interstitial H near the interfaces of the ZrO2/SiO2 stack on Si(001), interface 2 (first one between SiO2 and ZrO2), 0.7 Å into a-SiO2, bonded to 1 O (charge +1) or 1 Si (charge -1)
functional: hybrid DFT (HSE06)
remark: one site in one model; its depth differs with its charge
integrated spin density in charge state -1: 0.00 Bohr magnetons
length of the shortest bond formed by the H atom, with Si, charge state -1: 1.465 Å
IAO partial charge on H (charge state -1): -0.19 e

SiMeCl3 adsorbed on bare monoclinic HfO2(-111), coverage 0.76 per nm², reacted: split into SiCH3Cl2 (on Hf and O) and Cl (on Hf), 1 Si-Cl bond opened
functional: r2SCAN+rVV10
remark: not checked against measurements; other products may be lower
energy of reactive adsorption from the gas phase, negative for exothermic adsorption: -3.00 eV

(001) SrTiO3/SrZrO3 perovskite SL, 1:3 layering, zero stress, Pc, pc axes labelled a ≤ b, monodomain at 0 K, strain held fixed
functional: DFT-PBEsol
remark: not checked against measurements; the cell is polar, so this may be a frozen ferroelectric's response; its force constants are noisier than usual; omits the quantum motion that keeps real SrTiO3 non-polar
lowest principal static dielectric constant: 36.0
second-largest eigenvalue of the total (electronic + ionic) dielectric tensor: 36.5
largest eigenvalue of the static dielectric tensor: 57.3

indium gallium oxide (amorphous, 3 In per 1 Ga), In atom (bonded to 5 O; to 6 O without the defect; 2.45 Å from the defect) at an O vacancy (charge +2; the missing O was bonded to 3 In and 1 Ga; nearest metals In at 2.1 Å, Ga at 2.4 Å, In at 2.5 Å, In at 2.7 Å and Ga at 3.3 Å)
functional: DFT (r2SCAN)
remark: not checked against measurements; a learned potential made the glass; without the cell's charged background, about 0.2 eV higher per unit of positive charge; with the core hole its sign may differ
In 1s XPS binding energy shift (initial-state approximation) referenced to the mean of all In sites in the defect-free film: 0.09 eV
In 1s binding energy shift without final-state effects, relative to the same atom in the absence of the defect: 0.32 eV

4H-SiC, defect pair of a S-on-C substitution and a S-on-C substitution, 4H polytype, charge +1, spin 1/2, on the hexagonal site of C and the quasi-cubic site of C, about Cs symmetry, nucleus: Si with 4 C at 1.88 to 1.89 Å, 2.73 Å from the atom with the most spin, mean of 2 alike
functional: r2SCAN on HSE06 geometries
net spin within the atom's Voronoi cell: 0.053 electrons

low quartz (SiO2), defect pair of a Ge-on-Si substitution and Li at an interstitial site, charge 0, spin 1/2, about C1 symmetry, nucleus: O with 1 Si at 1.61 Å, 1 Li at 1.87 Å and 1 Ge at 1.88 Å, 1.88 Å from the atom with the most spin
functional: r2SCAN on HSE06 geometries
remark: this charge is never the stable one; in a test radical the isotropic part was over 25% off the all-electron value
isotropic part of the ¹⁷O hyperfine tensor: -24.3 MHz
axial component of the ¹⁷O hyperfine tensor, (A∥ − A_iso)/2: -1.92 MHz

surface obtained by adding 13.5 F atoms per nm² to pristine Si(100) with tilted dimers in p(2×2) order, one impact of a neutral 15 eV Ar atom, incidence angle 0° from the normal, aiming point displaced 0.1 Å from the centre of the widest gap between the outermost atoms, closest approach of the incident line 1.44 Å to F 0.5 Å down and 0.89 Å to Si 3.5 Å down from the top, substrate temperature 0 K, depths taken below the uppermost host atom, with negative values above it
functional: r2SCAN molecular dynamics
remark: one trajectory, not a mean
ΔE_pot(t = 51.2 fs): 3.51 eV
ΔE_pot(t = 62.1 fs): 8.09 eV
ΔE_pot(t = 67.8 fs): 10.00 eV
ΔE_pot(t = 94.8 fs): 10.60 eV
ΔE_pot(t = 184.8 fs): 5.79 eV
ΔE_pot(t = 247.8 fs): 4.65 eV

gaseous SeMe(OtBu), name: (tert-butoxo)(methyl)selenium
functional: ωB97M-V//ωB97X-D3(BJ)
Se 4p contribution to the orbital from which the electron is removed in vertical ionisation: 84 %
O 2p contribution to the orbital from which the electron is removed in vertical ionisation: 7 %
RMS radius of the vertically ionized orbital: 1.6 Å

gas-phase dissociation NbF4(OtBu) → NbF3(OtBu) + F
functional: PBE0-D3(BJ)//ωB97X-D3(BJ)
remark: not checked against measurements
bond dissociation energy D_0: 5.29 eV

indium zinc oxide (amorphous, 2 In per 1 Zn), O atom (bonded to 3 In; 3.31 Å from the defect) at interstitial H (charge -1; as a hydroxyl; nearest metals Zn at 2.4 Å, In at 2.5 Å, Zn at 2.6 Å, In at 2.8 Å and In at 3.1 Å)
functional: DFT (r2SCAN)
remark: such values missed their lab check; a learned potential made the glass; metals trap two of the electrons, and in HSE06 such forms are almost never as stable as charge +1; includes a lasting rearrangement of the glass
¹⁷O C_Q: 4.32 MHz
EFG tensor asymmetry: 0.33

baddeleyite (ZrO2), Ni-on-Zr substitution, charge +1, spin 1/2, about C1 symmetry, nucleus: O with 3 Zr at 2.05 to 2.19 Å, 2.83 Å from the atom with the most spin
functional: PBEsol on HSE06 geometries
remark: a lower, rearranged state exists
isotropic part of the ¹⁷O hyperfine tensor: -4.08 MHz
axial component of the ¹⁷O hyperfine tensor, (A∥ − A_iso)/2: -8.40 MHz
CQ(¹⁷O): 0.82 MHz
net spin within the atom's Voronoi cell: 0.053 electrons

AlN(10-10) with adsorbed OH (one per top Al) and H (one per top N), reaction O-H* + InMe3 → O-InMe2* + CH4 (first ligand exchange), surface cell area 0.93 nm²
functional: RPBE//r2SCAN+rVV10
remark: r2SCAN+rVV10 missed its lab check on barriers
Ea (relative to the adsorbed state): 0.64 eV
ΔETS with reactants at infinite separation as reference: 0.78 eV
reverse barrier height with respect to the products in their adsorbed state: 1.73 eV
overall activation energy, largest rise from any state to a later one, with desorption included: 0.78 eV

F⁻-induced Si–O bond scission in the SiO2 model cluster Si(OSiH3)F2-OSiH3 in water, extra explicit waters: 4, etchant: 1 M, mechanism: associative
functional: ωB97M-V/C-PCM//B3LYP-D4
remark: this method missed its lab check; the change with temperature is unreliable
per-bond log10 TST rate (rate in s⁻¹) for 1 M etchant at T = 80 °C: 4.9

diamond (C), defect pair of a substitutional Al dopant and a substitutional Ge dopant, global-minimum configuration found for each charge state
functional: hybrid DFT (HSE06)
remark: the pair may not be bound
ε(+1/0) − E_VBM at ΔV/V = -1.5% (hydrostatic): 2.664 eV
ε(+1/0) − E_VBM at ΔV/V = +1.5% (hydrostatic): 2.498 eV
(+1/0) transition level above the valence band maximum under -2% biaxial (001) in-plane strain, for the lowest-energy orientation: 2.632 eV
(+1/0) transition level above the valence band maximum under +2% biaxial (001) in-plane strain, for the lowest-energy orientation: 2.136 eV
defect level E(+1/0) − Ev in the most stable orientation, uniaxially stressed along [110] to -1% strain: 2.623 eV
defect level E(+1/0) − Ev in the most stable orientation, uniaxially stressed along [110] to +1% strain: 2.510 eV

deprotonation of aqueous [Co(C2H8N2)(H2O)4]³⁺ to give [Co(C2H8N2)(OH)(H2O)3]²⁺ and H⁺, ligand, in any protonation state: ethylenediamine
functional: PBE0-D3(BJ)/SMD//B3LYP-D4 with no outer waters and a literature proton hydration energy
remark: the same calculation in ωB97M-V/SMD missed its lab check; the method's mean absolute error on like measurements is 4.1 log units
acid dissociation exponent at 25 °C: -1.4

bare CaO(100), reaction Ca* + 2 HCl(g) + 2 CO(g) → Ca vacancy holding 2 H + CaCl2(CO)2(g) at a top Ca atom (originally bonded to 5 O), 1.37 nm² cell
functional: ωB97M-V//r2SCAN+rVV10
remark: not checked against measurements
energy change of the overall reaction per etched atom: -0.50 eV

a bilayer of PtSSe (Se-Pt-S from the bottom) on H-MoTe2 sliding from AbA BcA to AbA CaB stacking, sites lettered from the bottom, anions in capitals, strained to a common lattice
functional: DFT (LDA)
remark: not checked against measurements; the LDA lacks long-range dispersion
interlayer binding energy (in AbA BcA stacking): 13.89 meV/Å²

interphase-boundary diffusion of Ge along coincidence-matched Ir(111)/O-terminated α-quartz SiO2(0001), 13:4 coincidence cell, rotation angle 13.9°, SiO2 strained by -0.4% and -0.4%
functional: DFT-PBEsol
remark: the same calculation in r2SCAN missed its lab check; an idealized interface
E(substitutional Ge) − E(most stable Ge state there): 0.08 eV
ΔE(Ge_Ir–V_Ir) vs. the lowest-energy Ge configuration there: 0.13 eV

beta-Ga2O3 (C2/m), Co-on-Ga substitution, Ga site in a shell of 6 O, mean radius 2.00 Å, charge states +1 and 0 with net moments of 1 μB and 0 μB respectively
functional: DD-r2SCAN
remark: the spin is unsure; a lower electronic state was found; the host also self-traps holes; such values missed their lab check
0 K emission peak width (FWHM) for capture of a VBM hole by the 0 charge state: 0.49 eV

atomic C adsorbate on the NiSi (010) facet terminated by both Ni and Si, cell axes with b < a < c, 1.7 C/nm², most stable site
functional: rev-vdW-DF2
remark: this method missed its lab check on pure metals
C adatom binding energy (gas reference: CH4 − 2 H2, exothermic negative): 1.76 eV

Si40O70 model of amorphous SiOₓ with x = 1.75, reaction Si-Si + NH3 → Si-NH2 + H-Si of one molecule with one Si-Si bond, averaged over 3 representative bonds
functional: r2SCAN on r2SCAN+rVV10 geometries
remark: barely checked against measurements; the glass is a bond-switching model; probably about 0.2 eV too low, to judge by coupled cluster on molecules; many such bonds gave no path; at some sites the search may have missed a lower form
reaction barrier measured from the free molecule and the empty glass: 3.09 eV

a shorted capacitor of wurtzite Al0.67Sc0.33N (0001) between Mo(110) electrodes, 8 cation planes thick, ordered alloy with zigzag chains of the rarer cation, bcc Mo strained to fit the film, abrupt single-domain model, with Sc in place of all the outermost cations at its top interface, polarized toward the top interface
functional: PBEsol on r2SCAN+rVV10 geometries
remark: the same calculation in HSE06 missed its lab check
electron barrier height for polarization directed away from the interface: 0.78 eV
electron barrier height for polarization directed toward the interface: 1.93 eV
hole barrier Φh at the interface with negative bound polarization charge: 2.12 eV
depth of the valence-band maximum below the electrode Fermi level (P toward the interface): 0.97 eV

bare CoSi2(111), ending in a Si-Co-Si trilayer, N atom (bonded to 2 C and Si, and to Si of the surface) of intact adsorbed SiH3(NMe2), coverage 0.91 per nm²
functional: RPBE ΔSCF on r2SCAN+rVV10 geometries
remark: its lab check passed, but had no case like this; at best metastable, as a reacted form is lower
BE(N 1s) relative to the Fermi edge with single-line experimental calibration: 399.90 eV

Mn6 cluster on freestanding monolayer MoS2 with one in 16 top S atoms missing, lowest-lying isomer found, unreacted with the support
functional: DFT-PBEsol
remark: the same calculation in r2SCAN+rVV10 missed its lab check; each separated part has a vacancy of its own; the program warned about an electronic state; a cluster changed between flat and heaped in this method; its magnetic state differs between methods; the flat form isn't level
energy per atom to break the cluster up completely into isolated adatoms on the surface: -0.74 eV
dissociation energy into adsorbed 4-atom and 2-atom clusters: 0.28 eV